ωB97M-V/SMD//B3LYP-D4 gives the first intermediate in the aqueous cleavage of the Si-Si bond of SiH2-SiH2 in the ring SiH2(SiH2)3 (a cluster model of amorphous silicon) by HF2⁻ (3 further explicit waters, etchant at 1 mol/L, associative path; at this point: adduct) a Si-Si Wiberg bond order (bond to the leaving group) of 0.96, an intrinsic atomic orbital charge on the central Si of 0.48 e, an intrinsic atomic orbital charge on the leaving Si of 0.16 e and a Si-F Wiberg bond order (new bond) of 0.25.

ωB97M-V/SMD//B3LYP-D4 predicts that the second transition state in the aqueous oxidation of the Si-Si bond of Si(OH)-Si across the dimer of a nine-atom cage cut from Si(100) and capped with H (a cluster model of silicon) by HO2⁻ (3 further explicit waters, etchant at 1 mol/L, multistep oxidation; at this point: Si-O forms, Si-Si breaks, O-O breaks and H transfer) has a Si-Si Wiberg bond order (bond to the leaving group) of 0.65, an intrinsic atomic orbital charge on the central Si of 0.81 e and an intrinsic atomic orbital charge on the leaving Si of -0.03 e.

ωB97M-V/SMD//B3LYP-D4 predicts that the second transition state in the aqueous cleavage of the Si-Si bond of SiH3-SiH3 (a cluster model of silicon) by OH⁻ (3 further explicit waters, etchant at 1 mol/L, associative path; at this point: Si-Si breaks) has a Si-Si Wiberg bond order (bond to the leaving group) of 0.63, an intrinsic atomic orbital charge on the central Si of 0.75 e and an intrinsic atomic orbital charge on the leaving Si of 0.01 e.

ωB97M-V/SMD//B3LYP-D4 gives the first intermediate in the aqueous cleavage of the Si-Si bond of SiH2(OH)-Si(SiH3)2GeH3 (a cluster model of SiGe) by OH⁻ (3 further explicit waters, etchant at 1 mol/L, associative path; at this point: adduct) a Si-Si Wiberg bond order (bond to the leaving group) of 0.66, an intrinsic atomic orbital charge on the central Si of 1.10 e and an intrinsic atomic orbital charge on the leaving Si of -0.25 e.

ωB97M-V/SMD//B3LYP-D4 predicts that the first intermediate in the aqueous cleavage of the Si-Si bond of SiH(SiH3)(OH)-SiH3 (a cluster model of silicon) by OH⁻ (3 further explicit waters, etchant at 1 mol/L, associative path; at this point: adduct) has a Si-Si Wiberg bond order (bond to the leaving group) of 0.94, an intrinsic atomic orbital charge on the central Si of 0.75 e and an intrinsic atomic orbital charge on the leaving Si of 0.32 e.

ωB97M-V/SMD//B3LYP-D4 predicts that the second intermediate in the aqueous oxidation of the Si-Si bond of Si(SiH3)F2-SiH3 (a cluster model of silicon) by HO2⁻ (3 further explicit waters, etchant at 1 mol/L, multistep oxidation; at this point: with the bond whole) has a Si-Si Wiberg bond order (bond to the leaving group) of 0.88, an intrinsic atomic orbital charge on the central Si of 1.09 e and an intrinsic atomic orbital charge on the leaving Si of 0.48 e.

ωB97M-V/SMD//B3LYP-D4 predicts that the first intermediate in the aqueous cleavage of the Si-Si bond of SiH(OH)-Si on an edge of a ten-atom cage cut from silicon and capped with H, as on a (100) face (a cluster model of silicon) by HF (3 further explicit waters, etchant at 1 mol/L, associative path; at this point: adduct) has a Si-Si Wiberg bond order (bond to the leaving group) of 0.90, an intrinsic atomic orbital charge on the central Si of 0.94 e, an intrinsic atomic orbital charge on the leaving Si of -0.04 e and a Si-F Wiberg bond order (new bond) of 0.35.

ωB97M-V/SMD//B3LYP-D4 gives the second transition state in the aqueous oxidation of the Si-Si bond of Si(OSiH3)(SiH3)2-SiH3 (a cluster model of silicon under its native oxide) by H2O2 (3 further explicit waters, etchant at 1 mol/L, multistep oxidation; at this point: Si-O forms, Si-Si breaks, O-O breaks and H transfer) a Si-Si Wiberg bond order (bond to the leaving group) of 0.64, an intrinsic atomic orbital charge on the central Si of 0.74 e and an intrinsic atomic orbital charge on the leaving Si of 0.27 e.

ωB97M-V/SMD//B3LYP-D4 gives the intermediate in the aqueous oxidation of the Si-Si bond of Si(AsH2)(SiH3)(OH)-SiH3 (a cluster model of silicon with arsenic) by H2O2 (3 further explicit waters, etchant at 1 mol/L, multistep oxidation; at this point: adduct) a Si-Si Wiberg bond order (bond to the leaving group) of 0.91, an intrinsic atomic orbital charge on the central Si of 0.83 e and an intrinsic atomic orbital charge on the leaving Si of 0.32 e.

ωB97M-V/SMD//B3LYP-D4 gives the intermediate in the aqueous cleavage of the Si-Si bond of Si(SiH3)(OH)2-SiH3 (a cluster model of silicon) by two HF (3 further explicit waters, etchant at 1 mol/L, its parts already together, associative path; at this point: adduct) a Si-Si Wiberg bond order (bond to the leaving group) of 0.92, an intrinsic atomic orbital charge on the central Si of 1.11 e, an intrinsic atomic orbital charge on the leaving Si of 0.32 e and a Si-F Wiberg bond order (new bond) of 0.39.

ωB97M-V/SMD//B3LYP-D4 gives the transition state in the aqueous cleavage of the Si-Si bond of SiH(GeH3)(SiH3)-SiH3 (a cluster model of SiGe) by water (3 further explicit waters, in pure water, direct path with no adduct; at this point: Si-O forms, Si-Si breaks and 4 H transfers) a Si-Si Wiberg bond order (bond to the leaving group) of 0.08, an intrinsic atomic orbital charge on the central Si of 0.67 e, an intrinsic atomic orbital charge on the leaving Si of -0.22 e and a Si-O Wiberg bond order (forming bond) of 0.68.

ωB97M-V/SMD//B3LYP-D4 predicts that the second transition state in the aqueous cleavage of the Si-Si bond of SiH2-SiH2 in the ring SiH2(SiH2)3 (a cluster model of amorphous silicon) by F⁻ (3 further explicit waters, etchant at 1 mol/L, associative path; at this point: Si-Si breaks) has a Si-Si Wiberg bond order (bond to the leaving group) of 0.51, an intrinsic atomic orbital charge on the central Si of 0.68 e and an intrinsic atomic orbital charge on the leaving Si of -0.17 e.

ωB97M-V/SMD//B3LYP-D4 predicts that the first transition state in the aqueous cleavage of the Si-Si bond of SiH(OH)-SiH2 in the ring SiH(OH)(SiH2)3 (a cluster model of amorphous silicon) by HF (3 further explicit waters, etchant at 1 mol/L, associative path; at this point: Si-F forms and H transfer) has a Si-Si Wiberg bond order (bond to the leaving group) of 0.87, an intrinsic atomic orbital charge on the central Si of 0.79 e, an intrinsic atomic orbital charge on the leaving Si of 0.09 e and a Si-F Wiberg bond order (forming bond) of 0.17.

ωB97M-V/SMD//B3LYP-D4 gives the first transition state in the aqueous cleavage of the Si-Si bond of Si(OH)3-SiH2OH (a cluster model of silicon) by water (3 further explicit waters, in pure water, associative path; at this point: Si-O forms and 2 H transfers) a Si-Si Wiberg bond order (bond to the leaving group) of 0.83, an intrinsic atomic orbital charge on the central Si of 1.52 e, an intrinsic atomic orbital charge on the leaving Si of 0.68 e and a Si-O Wiberg bond order (forming bond) of 0.47.

ωB97M-V/SMD//B3LYP-D4 gives SiH(SiH$_{3}$)F–SiH$_{3}$ in an aqueous environment (before any attack on the bond shown by the dash) a Si-Si Wiberg bond order (bond to the leaving group) of 0.97, an intrinsic atomic orbital charge on the central Si of 0.74 e, an intrinsic atomic orbital charge on the leaving Si of 0.37 e, a HOMO energy of -9.706 eV and a LUMO energy (may be a diffuse state) of 0.716 eV.

ωB97M-V/SMD//B3LYP-D4 gives the second transition state in the aqueous oxidation of the Si-Si bond of SiH2(OH)-SiH2SiH3 (a cluster model of silicon) by peracetic acid (3 further explicit waters, etchant at 1 mol/L, multistep oxidation; at this point: Si-O forms, Si-Si breaks and O-O breaks) a Si-Si Wiberg bond order (bond to the leaving group) of 0.76, an intrinsic atomic orbital charge on the central Si of 1.01 e and an intrinsic atomic orbital charge on the leaving Si of 0.13 e.

ωB97M-V/SMD//B3LYP-D4 predicts that the second transition state in the aqueous oxidation of the Si-Si bond of SiH(OH)2-SiH3 (a cluster model of silicon) by HO2⁻ (3 further explicit waters, etchant at 1 mol/L, multistep oxidation; at this point: Si-O forms, Si-Si breaks, O-O breaks and H transfer) has a Si-Si Wiberg bond order (bond to the leaving group) of 0.71, an intrinsic atomic orbital charge on the central Si of 1.33 e and an intrinsic atomic orbital charge on the leaving Si of 0.28 e.

ωB97M-V/SMD//B3LYP-D4 predicts that the intermediate in the aqueous oxidation of the Si-Si bond of Si(OH)F2-SiH3 (a cluster model of silicon) by peracetic acid (3 further explicit waters, etchant at 1 mol/L, multistep oxidation; at this point: adduct) has a Si-Si Wiberg bond order (bond to the leaving group) of 0.85, an intrinsic atomic orbital charge on the central Si of 1.62 e and an intrinsic atomic orbital charge on the leaving Si of 0.28 e.

ωB97M-V/SMD//B3LYP-D4 predicts that the first transition state in the aqueous cleavage of the Si-Si bond of SiH(GeH3)2-SiH3 (a cluster model of SiGe) by water (3 further explicit waters, in pure water, direct path with no adduct; at this point: Si-O forms, Si-Si breaks and H transfer) has a Si-Si Wiberg bond order (bond to the leaving group) of 0.29, an intrinsic atomic orbital charge on the central Si of 0.65 e, an intrinsic atomic orbital charge on the leaving Si of -0.18 e and a Si-O Wiberg bond order (forming bond) of 0.66.

ωB97M-V/SMD//B3LYP-D4 predicts that the first transition state in the aqueous oxidation of the Si-Si bond of Si(SiH3)2(OH)-SiH3 (a cluster model of silicon) by H2O2 with F⁻ (3 further explicit waters, etchant at 1 mol/L, its parts already together, multistep oxidation; at this point: Si-O forms and H transfer) has a Si-Si Wiberg bond order (bond to the leaving group) of 0.93, an intrinsic atomic orbital charge on the central Si of 0.47 e and an intrinsic atomic orbital charge on the leaving Si of 0.47 e.

ωB97M-V/SMD//B3LYP-D4 gives the first transition state in the aqueous cleavage of the Si-Si bond of SiH2(SiH3)-SiH3 (a cluster model of silicon) by HF2⁻ (3 further explicit waters, etchant at 1 mol/L, associative path; at this point: Si-F forms and 2 H transfers) a Si-Si Wiberg bond order (bond to the leaving group) of 0.99, an intrinsic atomic orbital charge on the central Si of 0.40 e, an intrinsic atomic orbital charge on the leaving Si of 0.36 e and a Si-F Wiberg bond order (forming bond) of 0.17.

ωB97M-V/SMD//B3LYP-D4 gives the first intermediate in the aqueous cleavage of the Si-Si bond of SiH2(OH)-SiF3 (a cluster model of silicon) by HF2⁻ (3 further explicit waters, etchant at 1 mol/L, associative path; at this point: adduct) a Si-Si Wiberg bond order (bond to the leaving group) of 0.74, an intrinsic atomic orbital charge on the central Si of 1.03 e, an intrinsic atomic orbital charge on the leaving Si of 1.44 e and a Si-F Wiberg bond order (new bond) of 0.40.

ωB97M-V/SMD//B3LYP-D4 predicts that the first intermediate in the aqueous cleavage of the Si-Si bond of SiH(OH)-SiH2 in the ring SiH(OH)(SiH2)4 (a cluster model of amorphous silicon) by F⁻ (3 further explicit waters, etchant at 1 mol/L, associative path; at this point: adduct) has a Si-Si Wiberg bond order (bond to the leaving group) of 0.94, an intrinsic atomic orbital charge on the central Si of 0.77 e, an intrinsic atomic orbital charge on the leaving Si of 0.18 e and a Si-F Wiberg bond order (new bond) of 0.31.

ωB97M-V/SMD//B3LYP-D4 gives the second transition state in the aqueous cleavage of the Si-Si bond of Si(SiH3)2(OH)-SiH3 (a cluster model of silicon) by F⁻ (4 further explicit waters, etchant at 1 mol/L, associative path; at this point: Si-Si breaks and H transfer) a Si-Si Wiberg bond order (bond to the leaving group) of 0.05, an intrinsic atomic orbital charge on the central Si of 1.09 e and an intrinsic atomic orbital charge on the leaving Si of -0.26 e.

ωB97M-V/SMD//B3LYP-D4 gives the first transition state in the aqueous cleavage of the Si-Si bond of SiH-Si at a corner of a ten-atom cage cut from silicon and capped with H, as on a (111) face (a cluster model of silicon) by HF (3 further explicit waters, etchant at 1 mol/L, associative path; at this point: Si-F forms and 2 H transfers) a Si-Si Wiberg bond order (bond to the leaving group) of 0.96, an intrinsic atomic orbital charge on the central Si of 0.35 e, an intrinsic atomic orbital charge on the leaving Si of 0.22 e and a Si-F Wiberg bond order (forming bond) of 0.23.

ωB97M-V/SMD//B3LYP-D4 gives aqueous Si(OH)3-SiH2BH3⁻ (before any attack on the bond shown by the dash) (remark: continuum solvation is poor at so high a charge) a Si-Si Wiberg bond order (bond to the leaving group) of 0.91, an intrinsic atomic orbital charge on the central Si of 1.52 e, an intrinsic atomic orbital charge on the leaving Si of 0.23 e, a HOMO energy of -8.521 eV and a LUMO energy (may be a diffuse state) of 0.820 eV.

ωB97M-V/SMD//B3LYP-D4 predicts that the first intermediate in the aqueous cleavage of the Si-Si bond of Si(SiH3)2(OH)-SiH3 (a cluster model of silicon) by HF (4 further explicit waters, etchant at 1 mol/L, associative path; at this point: adduct) has a Si-Si Wiberg bond order (bond to the leaving group) of 0.95, an intrinsic atomic orbital charge on the central Si of 0.60 e, an intrinsic atomic orbital charge on the leaving Si of 0.35 e and a Si-F Wiberg bond order (new bond) of 0.35.

ωB97M-V/SMD//B3LYP-D4 predicts that the first transition state in the aqueous oxidation of the Si-Si bond of Si(SiH3)F2-SiH3 (a cluster model of silicon) by H2SO5 (3 further explicit waters, etchant at 1 mol/L, its parts already together, multistep oxidation; at this point: Si-O forms and H transfer) has a Si-Si Wiberg bond order (bond to the leaving group) of 0.91, an intrinsic atomic orbital charge on the central Si of 1.15 e, an intrinsic atomic orbital charge on the leaving Si of 0.32 e and a Si-O Wiberg bond order (forming bond) of 0.35.

ωB97M-V/SMD//B3LYP-D4 gives the second transition state in the aqueous cleavage of the Si-Si bond of Si(OH)F2-SiH3 (a cluster model of silicon) by water (3 further explicit waters, in pure water, associative path; at this point: Si-Si breaks and 3 H transfers) a Si-Si Wiberg bond order (bond to the leaving group) of 0.18, an intrinsic atomic orbital charge on the central Si of 2.00 e and an intrinsic atomic orbital charge on the leaving Si of -0.27 e.

ωB97M-V/SMD//B3LYP-D4 gives the intermediate in the aqueous cleavage of the Si-Si bond of Si(OH)2F-SiH3 (a cluster model of silicon) by water (3 further explicit waters, in pure water, associative path; at this point: adduct) a Si-Si Wiberg bond order (bond to the leaving group) of 0.87, an intrinsic atomic orbital charge on the central Si of 1.56 e and an intrinsic atomic orbital charge on the leaving Si of 0.27 e.

ωB97M-V/SMD//B3LYP-D4 predicts that the first transition state in the aqueous cleavage of the Si-Si bond of SiH(OH)-SiH2 in the ring SiH(OH)(SiH2)3 (a cluster model of amorphous silicon) by F⁻ (3 further explicit waters, etchant at 1 mol/L, associative path; at this point: Si-F forms) has a Si-Si Wiberg bond order (bond to the leaving group) of 0.93, an intrinsic atomic orbital charge on the central Si of 0.78 e, an intrinsic atomic orbital charge on the leaving Si of 0.15 e and a Si-F Wiberg bond order (forming bond) of 0.20.

ωB97M-V/SMD//B3LYP-D4 predicts that the first intermediate in the aqueous cleavage of the Si-Si bond of SiH2(OH)-SiH2PH2 (a cluster model of phosphorus-doped silicon) by HF2⁻ (3 further explicit waters, etchant at 1 mol/L, associative path; at this point: adduct) has a Si-Si Wiberg bond order (bond to the leaving group) of 0.93, an intrinsic atomic orbital charge on the central Si of 0.92 e, an intrinsic atomic orbital charge on the leaving Si of 0.31 e and a Si-F Wiberg bond order (new bond) of 0.41.